Task: estimate the r2SCAN+rVV10 result for PrKS2 (space group R-3m, #166) (temp. 600 K).
Answer: median speed (heat carriers along the best direction) 1.8 km/s and median lifetime (heat carriers along the best direction) 4.1 ps

Task: estimate the r2SCAN meta-GGA result for AgIrTeO6 (space group P-31c) (at 300 K).
Answer: median speed (heat carriers along the best direction) 2.0 km/s and median lifetime (heat carriers along the best direction) 13 ps

Q: What does r2SCAN meta-GGA give for Pb2SrO2Se (space group P21/m, #11) (temp. 300 K)?
A: The median speed (heat carriers along the worst direction) is 0.84 km/s and the median lifetime (heat carriers along the worst direction) is 9.6 ps.

Q: What does r2SCAN+rVV10 give for In4Ba5Te4S7 (space group Imm2, #44) (temp. 600 K)?
A: The median speed (heat carriers along the worst direction) is 1.3 km/s and the median lifetime (heat carriers along the worst direction) is 8.6 ps.

Task: estimate the r2SCAN+U result for MnSe2O6 (space group P21/c, #14) (temp. 600 K).
Answer: median speed (heat carriers along the best direction) 2.4 km/s and median lifetime (heat carriers along the best direction) 7.5 ps

Q: What does r2SCAN+rVV10 give for W2ZrO8 (space group C2/m, #12) (temp. 300 K)?
A: The median speed (heat carriers along the best direction) is 1.9 km/s and the median lifetime (heat carriers along the best direction) is 4.8 ps.

Task: estimate the r2SCAN+U result for CeOCl (space group P4/nmm) (at 300 K).
Answer: median speed (heat carriers along the worst direction) 1.6 km/s and median lifetime (heat carriers along the worst direction) 9.6 ps

Q: What does r2SCAN meta-GGA give for Nb2SrO6 (space group C2/m, #12) (temp. 300 K)?
A: The median speed (heat carriers along the best direction) is 2.5 km/s and the median lifetime (heat carriers along the best direction) is 5.6 ps.

Task: estimate the r2SCAN meta-GGA result for IrF4 (space group Fdd2, #43) (temp. 300 K).
Answer: median speed (heat carriers along the best direction) 1.8 km/s and median lifetime (heat carriers along the best direction) 16 ps

Q: What does r2SCAN+U+rVV10 give for MnS2O8 (space group C2/m, #12) (temp. 300 K)?
A: The median speed (heat carriers along the worst direction) is 1.2 km/s and the median lifetime (heat carriers along the worst direction) is 4.3 ps.

Q: What does r2SCAN meta-GGA give for VCuAgO4 (space group I-4, #82) (temp. 300 K)?
A: The median speed (heat carriers along the worst direction) is 1.2 km/s and the median lifetime (heat carriers along the worst direction) is 9.5 ps.

Q: What does r2SCAN meta-GGA give for La3ONSe2 (space group C2/m, #12) (temp. 600 K)?
A: The median speed (heat carriers along the worst direction) is 1.4 km/s and the median lifetime (heat carriers along the worst direction) is 5.5 ps.

Task: estimate the r2SCAN+rVV10 result for InSe (space group Pnnm, #58) (temp. 300 K).
Answer: median speed (heat carriers along the best direction) 1.4 km/s and median lifetime (heat carriers along the best direction) 26 ps

Q: What does r2SCAN+rVV10 give for TiPbO3 (space group R-3, #148) (temp. 300 K)?
A: The median speed (heat carriers along the best direction) is 1.9 km/s and the median lifetime (heat carriers along the best direction) is 15 ps.

Q: What does r2SCAN+U give for 2H-CuFeO2 (space group P63/mmc) (at 300 K)?
A: The median speed (heat carriers along the worst direction) is 2.5 km/s and the median lifetime (heat carriers along the worst direction) is 28 ps.

Task: estimate the r2SCAN+rVV10 result for Pt2SnS6 (space group C2/m) (at 300 K).
Answer: median speed (heat carriers along the best direction) 2.8 km/s and median lifetime (heat carriers along the best direction) 41 ps

Task: estimate the r2SCAN meta-GGA result for CaPtB2O6 (space group R-3, #148) (temp. 600 K).
Answer: median speed (heat carriers along the best direction) 2.7 km/s and median lifetime (heat carriers along the best direction) 6.8 ps

Q: What does r2SCAN meta-GGA give for Ga2Al2GeO8 (space group C2/m) (at 600 K)?
A: The median speed (heat carriers along the worst direction) is 3.2 km/s and the median lifetime (heat carriers along the worst direction) is 11 ps.

Task: estimate the r2SCAN meta-GGA result for SnGa4O8 (space group C2/m, #12) (temp. 600 K).
Answer: median speed (heat carriers along the best direction) 2.7 km/s and median lifetime (heat carriers along the best direction) 3.6 ps

Q: What does r2SCAN meta-GGA give for CsNpP2O8 (space group P-3, #147) (temp. 300 K)?
A: The median speed (heat carriers along the best direction) is 1.4 km/s and the median lifetime (heat carriers along the best direction) is 4.7 ps.

Task: estimate the r2SCAN+rVV10 result for SnAu2BaSeS3 (space group P1, #1) (temp. 300 K).
Answer: median speed (heat carriers along the worst direction) 0.86 km/s and median lifetime (heat carriers along the worst direction) 12 ps

Q: What does r2SCAN meta-GGA give for CdZn4O5 (space group I-4m2) (at 300 K)?
A: The median speed (heat carriers along the worst direction) is 2.0 km/s and the median lifetime (heat carriers along the worst direction) is 30 ps.

Task: estimate the r2SCAN meta-GGA result for ZrCaS3 (space group Pnma, #62) (temp. 300 K).
Answer: median speed (heat carriers along the best direction) 2.0 km/s and median lifetime (heat carriers along the best direction) 3.8 ps

Task: estimate the r2SCAN+rVV10 result for SmNaSe2 (space group R-3m, #166) (temp. 300 K).
Answer: median speed (heat carriers along the best direction) 1.5 km/s and median lifetime (heat carriers along the best direction) 11 ps

Q: What does r2SCAN meta-GGA give for Pt2RbS3 (space group R-3m, #166) (temp. 300 K)?
A: The median speed (heat carriers along the worst direction) is 1.1 km/s and the median lifetime (heat carriers along the worst direction) is 21 ps.

Q: What does r2SCAN meta-GGA give for TiRb2TeO6 (space group R3, #146) (temp. 300 K)?
A: The median speed (heat carriers along the best direction) is 2.1 km/s and the median lifetime (heat carriers along the best direction) is 8.1 ps.

Q: What does r2SCAN meta-GGA give for AgRuTeO6 (space group P-31c) (at 300 K)?
A: The median speed (heat carriers along the best direction) is 2.1 km/s and the median lifetime (heat carriers along the best direction) is 9.9 ps.

Task: estimate the r2SCAN+rVV10 result for TiF4 (space group C2/c, #15) (temp. 300 K).
Answer: median speed (heat carriers along the best direction) 1.9 km/s and median lifetime (heat carriers along the best direction) 2.0 ps

Q: What does r2SCAN meta-GGA give for KNiIO6 (space group P312) (at 300 K)?
A: The median speed (heat carriers along the best direction) is 2.6 km/s and the median lifetime (heat carriers along the best direction) is 8.6 ps.

Q: What does r2SCAN+rVV10 give for Gd6Cs2N2Te7 (space group C2/m, #12) (temp. 600 K)?
A: The median speed (heat carriers along the worst direction) is 0.95 km/s and the median lifetime (heat carriers along the worst direction) is 10 ps.

Task: estimate the r2SCAN meta-GGA result for La2SnS5 (space group Pbam) (at 300 K).
Answer: median speed (heat carriers along the best direction) 2.1 km/s and median lifetime (heat carriers along the best direction) 5.1 ps

Task: estimate the r2SCAN+rVV10 result for Sc2CaTe4 (space group P2/m, #10) (temp. 300 K).
Answer: median speed (heat carriers along the best direction) 1.4 km/s and median lifetime (heat carriers along the best direction) 16 ps